Simulation summary

Crystal & Space group & Case & Theory & Remark & Result \\
\hline
In4AlGaAs4Sb2 & P1 & - & r²SCAN+SOC & doubtful: it includes the strain energy of another functional's geometry & enthalpy of formation -0.3 eV per atom \\
TaGa & Cmmm & - & OFR2 & - & calculated energy band gap 0.0 eV \\
Cu6TaVSe8 & P-4m2 & - & PET-OMat-S (machine-learned potential) & - & mean phonon thermal conductivity κ_ph at a temperature of 300 K 4.660 W/m-K; lattice thermal conductivity perpendicular to the c axis at 300 K 4.606 W/m-K; c-axis κ_lat at 300 K 4.768 W/m-K; mean phonon thermal conductivity κ_ph at 300 K, excluding phonon-isotope scattering 4.699 W/m-K \\
CO2 & R-3m & external pressure of 6 GPa & QSGW & doubtful: the step to a band edge, which was taken from another method's bands, may not hold here & calculated energy band gap 11.8 eV \\
ordered BaAl1.5Ga0.5O4 & P1 & - & rev-vdW-DF2 & doubtful: it includes the strain energy of another functional's geometry & enthalpy of formation -3.0 eV per atom \\
BeCdSe2 & P-4m2 & +1% biaxial strain in the (001) plane, other dimensions held & B3PW91 & - & calculated energy band gap 2.8 eV \\
KMnF2Cl2 & P4/mmm & - & HSE03 & - & magnetization M 0.7 μ_B/atom \\
ordered Mg0.5Hg0.5C2N2S2 & I-4 & - & PBEsol & doubtful: two programs disagree under PBEsol & average volume per atom 21 Å^3/atom \\
HgTl2PbCl4 & C2/m & -2% (100) biaxial strain & HSE06 & - & calculated minimum direct energy gap 3.146 eV \\
Al3Zr & P4/mmm & - & rSCAN & - & N(E) within ~0.2 eV of E_F 0.671 states/eV per atom \\
ScIrPdIn & I-4m2 & - & HSE06 & - & calculated energy band gap 0.0 eV \\
Cu3Ag & I4/mmm & - & TM & - & N(E) within ~0.2 eV of E_F 0.290 states/eV per atom; ⟨v_F⟩ 10.94 10⁵ m/s \\
Hf4CO3 & P4/mmm & same cell size and shape as Hf4CN3 & HSE06 & - & calculated energy band gap 0.0 eV \\
ordered Hf0.25Ti0.75N & Pmmm & - & PBEsol+SOC & doubtful: it includes the strain energy of another functional's geometry & enthalpy of formation -1.9 eV per atom \\
Hf3VC4 & I4/mmm & same cell size and shape as Hf3TaC4 & PBEsol & - & N(E) within ~0.2 eV of E_F 0.375 states/eV per atom \\
Ga5P3Se3 & Pmm2 & - & MACE-MPA-0 (machine-learned potential) & - & bulk modulus K 53 GPa \\
Cs2RbIrH6 & Fm-3m & - & r²SCAN+D3(BJ)-ATM & - & ⟨ε_∞⟩ 3.403; n_∞ (orientational average) 1.845; linear birefringence (e-ray index minus o-ray index) 0.000 \\
Cd2ZnTe3 & P3m1 & +1% (0001) biaxial strain & LDA & - & calculated energy band gap 0.4 eV \\
AlBN2 & P-4m2 & external pressure of 7.5 GPa & PBEsol on HSE06 bands with spin–orbit coupling & - & μ_n (directional avg., T = 300 K) 704.2 cm²/(V s); ab-plane electron mobility μ_e at T = 300 K 820.6 cm²/(V s); electron mobility parallel to c at 300 K 471.3 cm²/(V s); isotropically averaged hole mobility (T = 300 K) 97.09 cm²/(V s); hole drift mobility μ_p (⊥ c, T = 300 K) 110.0 cm²/(V s); hole drift mobility μ_p (∥ c, T = 300 K) 71.28 cm²/(V s) \\
NaInI4 & I-4 & - & PET-OMat-S+D3(BJ) (machine-learned potential) & - & elastic stiffness coefficient c11 5.30 GPa; elastic stiffness coefficient c12 4.75 GPa; elastic stiffness coefficient c13 5.07 GPa; elastic stiffness coefficient c33 3.83 GPa; elastic stiffness coefficient c44 2.23 GPa \\
CoCu2Sn2 & P-6m2 & - & HSE12s & - & N(E) within ~0.2 eV of E_F 0.295 states/eV per atom \\
Au2Al2SeS3 & C2 & on the lattice of Ag2Al2SeS3 & HISS & - & calculated energy band gap 2.9 eV \\
Hg3S2Se & Cmc21 & - & PET-OMat-S+D3(BJ) (machine-learned potential) & - & average volume per atom 27 Å^3/atom \\
Pb4CdS5 & R-3m & - & PBEsol & - & bulk modulus K 64 GPa \\
HgBe2SSe2 & P3m1 & - & r2SCAN & - & electron band mass 0.18 m₀ \\
V2WMo & Fm-3m & at 3 GPa & r2SCAN & - & average volume per atom 14 Å^3/atom \\
AlGeTe2 & R-3m & same cell size and shape as InGeTe2 & r2SCAN & - & average distance from each atom to its closest neighbor 3.026 Å; average nearest-neighbor distance at the 6-coordinate Al site 3.003 Å \\
PbH4 & C2/c & at 8 GPa & rVV10 & - & N(E) within ~0.2 eV of E_F 0.061 states/eV per atom \\
Y2Ni2Te & P-6m2 & -2% (0001) biaxial strain & AM05 & - & N(E) within ~0.2 eV of E_F 1.129 states/eV per atom \\
ordered Sr0.5Ba0.5CuAs & P-3m1 & - & PBEsol & - & average volume per atom 23 Å^3/atom \\
HfRu2Ti & P4/mmm & on the lattice of HfRu2In & r2SCAN & - & resistivity–mean free path product in the basal plane 20.98 10⁻¹⁶ Ω m²; ρ × λ parallel to the c axis 21.73 10⁻¹⁶ Ω m² \\
Sc2Se3 & Pnma & - & r²SCAN+rVV10 & - & harmonic mean of the directional hole effective masses 0.546 m₀ \\